TaCr5N6 (No. 12)
functional: DFT-LDA
mean Cr-site bond distance (CN = 6): 2.015 Å

Ta5CrC6 (No. 12)
functional: GGA-PBEsol
mean Cr-site bond distance (CN = 6): 2.165 Å